PET-OMat-S (machine-learned potential) predicts that MoFeSn in No. 194 ((0001)-plane biaxial strain: -3%, cell clamped out of plane) has a strain energy per atom of 35.04 meV atom⁻¹ and a mean in-plane stress σ_∥ (positive = tensile) of -12.39 GPa.
LDA predicts that GeSiN2O in No. 8 ((001) in-plane biaxial strain of -1.5%) has a strain energy per atom of 4.938 meV atom⁻¹ and a mean in-plane stress σ_∥ (positive = tensile) of -3.993 GPa.
CHGNet 0.3.0+D3(BJ) (machine-learned potential) gives alpha-LiAlO2 in No. 166 (ε_[1-100] = +2.4%, uniaxial) a strain energy per atom of 4.351 meV atom⁻¹ and a uniaxial tensile stress (negative in compression) of 7.201 GPa.
CHGNet 0.3.0 (machine-learned potential) gives ThB12 in No. 225 ((111) in-plane biaxial strain of +1.2%) a strain energy per atom of 1.694 meV atom⁻¹ and a mean in-plane stress σ_∥ (positive = tensile) of 3.231 GPa.
GFN1-xTB (tight binding) gives GeSi2N4 in No. 6 ([100] axis strained by +1.6%, remaining dimensions unchanged) a strain energy per atom of 2.171 meV atom⁻¹ and a uniaxial tensile stress (negative in compression) of 3.719 GPa.
MACE-MPA-0 (machine-learned potential) gives Sr2RuSnO6 in I4/m (-0.5% uniaxial strain along [001]) a strain energy per atom of 0.190 meV atom⁻¹ and a uniaxial tensile stress (negative in compression) of -0.914 GPa.
MACE-MPA-0 (machine-learned potential) gives CoPtSi2 in No. 26 ((001) in-plane biaxial strain of +0.75%) a strain energy per atom of 1.492 meV atom⁻¹ and a mean in-plane stress σ_∥ (positive = tensile) of 2.361 GPa.
PBEsol gives YSc4InN6 in No. 8 ((100) in-plane biaxial strain of +2%) a strain energy per atom of 10.30 meV atom⁻¹ and a mean in-plane stress σ_∥ (positive = tensile) of 6.736 GPa.
PBE+D3(BJ) gives β-tridymite SiO2 in No. 194 ((11-20) in-plane biaxial strain of -1%) a strain energy per atom of 2.310 meV atom⁻¹ and a mean in-plane stress σ_∥ (positive = tensile) of -2.122 GPa.
PET-OMat-S (machine-learned potential) gives murashkoite (FeP) (applied [010]–[001] shear of +2.25%) a strain energy per atom of 2.798 meV atom⁻¹ and a τ of 3.508 GPa.
LDA predicts that ordered NbAs0.25P0.75 in No. 8 ((001) in-plane biaxial strain of +1%) has a strain energy per atom of 3.020 meV atom⁻¹ and a mean in-plane stress σ_∥ (positive = tensile) of 3.059 GPa.
SevenNet-0 (machine-learned potential) gives PbCdSe2 in R-3m (-1.5% biaxial strain in the (0001) plane) a strain energy per atom of 2.878 meV atom⁻¹ and a mean in-plane stress σ_∥ (positive = tensile) of -1.171 GPa.
PBEsol gives TiSiO4 in Cmmm (+1% biaxial strain in the (001) plane) a strain energy per atom of 2.234 meV atom⁻¹ and a mean in-plane stress σ_∥ (positive = tensile) of 4.279 GPa.
PBEsol gives MgZn5O6 in No. 156 ((0001) in-plane biaxial strain of +2%) a strain energy per atom of 5.931 meV atom⁻¹ and a mean in-plane stress σ_∥ (positive = tensile) of 4.037 GPa.
PET-OMat-S (machine-learned potential) predicts that NaAuF4 in No. 140 ((110) in-plane biaxial strain of +1%) has a strain energy per atom of 0.647 meV atom⁻¹ and a mean in-plane stress σ_∥ (positive = tensile) of 0.666 GPa.
PET-OMat-S (machine-learned potential) predicts that BaNb3O6 in No. 160 (ε_[0001] = -0.5%, uniaxial) has a strain energy per atom of 0.256 meV atom⁻¹ and a uniaxial tensile stress (negative in compression) of -1.065 GPa.